Simulation summary

Task: estimate the r²SCAN result for NiCoTe4 [P2/m].
Answer: crystallographic density D_x 7.60 g/cc, crystal binding energy relative to isolated atoms 3.26 eV per atom and electronic DOS g(E_F) 0.23 per eV per atom

Q: What does HSE give for Zn3Al4O9 [C2/c]?
A: The cell volume per atom is 9.2 Å³ per atom.

Q: What does r²SCAN give for CeNiIn2 [Cmcm]?
A: The maximum local magnetic moment is 1.03 Bohr magnetons, the spontaneous magnetization is 0.16 T, the Fermi-level spin polarization magnitude is 0.00 % and the energetic preference for ferromagnetism over the lowest-lying alternative ordering is 4 meV per magnetic atom.

Task: estimate the r²SCAN+D4 result for Te2SO7 [Pmn21].
Answer: crystallographic density D_x 4.76 g/cc and energy relative to competing phases 29 meV atom⁻¹
As measured, Te2SO7 (Pmn21) has a density of 4.61 g/cm³ (calculated from X-ray cell).

Q: What does r²SCAN give for Ag3Sn5P6(111) [I-43m] (remark: may be polar)?
A: The surface energy is 0.73 J m-2.

Q: What does r²SCAN+rVV10, against HSE06's band edges give for a Cd-on-In substitution in SrIn2S4 [Fddd]?
A: The donor ionisation energy (E_C − E_D) is 2.39 eV, the acceptor ionization energy ΔE_A from the valence band edge is 0.83 eV, the deepest defect level measured from the nearest band edge is 0.83 eV, the acceptor-related photoluminescence band maximum ħω_max is 1.86 eV and the classical capture barrier is 1.51 eV.

Q: What does HSE give for Th2SiO6 [C2/c]?
A: The calculated bandgap energy is 6.07 eV.

Q: What does r²SCAN+rVV10 give for a neutral vacant W site in Ti2W8Se13S16 [P-1]?
A: The total magnetic moment change ΔM upon vacancy formation is 0.00 Bohr magnetons.

Task: estimate the r²SCAN result for FeRh2Pd [P4/mmm].
Answer: E_f -0.08 eV per atom

Q: What does r²SCAN give for C15 HfCo2 [Fd-3m]?
A: The shear elastic modulus is 90 GPa and the Young's modulus is 233 GPa.

Q: What does r²SCAN+rVV10 give for ordered In0.875Al0.125S [Pm]?
A: The cell volume per atom is 23.6 Å³ per atom.

Task: estimate the HSE result for Zn3Sn2O7 [Cmc21].
Answer: calculated min. direct gap 2.99 eV and calculated band gap with SOC 2.99 eV

Q: What does r²SCAN+rVV10 give for cubic perovskite BaTiO3(211) (remark: may be polar)?
A: The surface energy is 2.44 J m-2.

Q: What does r²SCAN+U give for La2Ti2O7 [P21]?
A: The crystallographic density D_x is 5.75 g/cc and the energy relative to competing phases is -26 meV atom⁻¹.
In the lab, it shows a density of 5.6 g/cm³.

Task: estimate the r²SCAN+rVV10 result for Zr4Ti2TaMoSe16(001) [C2/m].
Answer: ionization potential 5.65 eV

Task: estimate the RPBE result for Fe6Sn23(111) [Fm-3m].
Answer: adsorption energy of atomic hydrogen at the GGA-RPBE level 0.05 eV, RPBE-calculated adsorption energy E_ads for OH 0.28 eV and RPBE-calculated ΔE_ads(H) − ΔE_ads(OH) -0.24 eV